compound & case & functional & remark & N 1s binding energy minus that of nitrogen substituting for oxygen in charge state -1 [eV] & initial-state component of the N 1s XPS chemical shift, referenced to nitrogen substituting for oxygen in the -1 charge state [eV] & N 1s XPS shift due to final-state effects (referenced to nitrogen substituting for oxygen in the -1 charge state) [eV] \\
\hline
m-hafnium dioxide & defect pair of titanium substituting for hafnium and nitrogen substituting for oxygen (Ti_Hf–N_O), charge -1, on the O site with 4 Hf at 2.14 to 2.25 Å, atom: N with 1 Ti at 1.94 Å and 3 Hf at 2.16 to 2.25 Å, part of the defect & r2SCAN ΔSCF & such values missed their lab check & 0.21 & 0.43 & -0.22 \\